Calculated properties

## TiZrTe6 (Pm)
rVV10 results
formation energy from the elements: -0.54 eV/atom

## Cs2Rb2AuIBr2 (Cmmm)
DFT-PBEsol results
formation energy from the elements: -1.36 eV/atom

## Zr4Si3Ge5 (Cm)
PET-MAD-S 1.6 (machine-learned potential) results
formation energy from the elements: -0.63 eV/atom

## Zn3AuMg2 (R-3m)
DFT-HSE06 results
remark: doubtful: it includes the strain energy of another functional's geometry
formation energy from the elements: -0.29 eV/atom

## Mo2WTa3 (P4/mmm)
MACE-MPA-0 (machine-learned potential) results
formation energy from the elements: -0.16 eV/atom

## Ca2GeSe3 (P-3m1)
OFR2 results
formation energy from the elements: -1.45 eV/atom

## InZnLa4 (P4/mmm)
optB88-vdW results
formation energy from the elements: -0.27 eV/atom

## RbAuSe2 (P4/mbm)
SevenNet-l3i5 (machine-learned potential) results
formation energy from the elements: -0.60 eV/atom

## Cu3BaO4 (Cmmm)
MACE-MPA-0 (machine-learned potential) results
formation energy from the elements: -1.23 eV/atom

## SnTiSr4O8 (C2/m)
MACE-MPA-0 (machine-learned potential) results
formation energy from the elements: -2.86 eV/atom

## Zr2PdSi2 (Immm)
DFT (LDA) results
formation energy from the elements: -1.02 eV/atom

## MgRuIrAl (F-43m)
DFT (LDA) results
formation energy from the elements: -0.41 eV/atom

## Cu2Zr2Si2AsP (P4mm)
DFT-PBEsol results
formation energy from the elements: -0.75 eV/atom

## Ga2AlNO7 (Cm)
DFT-PBEsol results
formation energy from the elements: -1.56 eV/atom

## CoVCrSi (F-43m)
WC results
remark: doubtful: it includes the strain energy of another functional's geometry
formation energy from the elements: -0.40 eV/atom

## Zr3HfC4 (I4/mmm)
DFT-PBEsol results
formation energy from the elements: -0.95 eV/atom

## Al4Ga3Ca (P4/mmm)
DFT (LDA) results
formation energy from the elements: -0.17 eV/atom

## Cu2ZrBi2 (P-3m1)
WC results
formation energy from the elements: -0.09 eV/atom

## MgCaSr2O4 (I-4m2)
DFT (LDA) results
remark: doubtful: it includes the strain energy of another functional's geometry
formation energy from the elements: -3.03 eV/atom

## Al2GaSbP2 (Cm)
DFT-r2SCAN results
formation energy from the elements: -0.47 eV/atom

## Sr3BaS4 (P4/mmm)
DFT-PBEsol results
formation energy from the elements: -2.16 eV/atom

## AuLiRh6Pt4 (I4/mmm)
DFT-r2SCAN results
formation energy from the elements: -0.03 eV/atom

## Zn3PbSSe3 (P3m1)
MACE-MPA-0 (machine-learned potential) results
formation energy from the elements: -0.62 eV/atom

## Ba3GeSn2O9 (P-3m1)
optB86b-vdW results
remark: doubtful: it includes the strain energy of another functional's geometry
formation energy from the elements: -2.44 eV/atom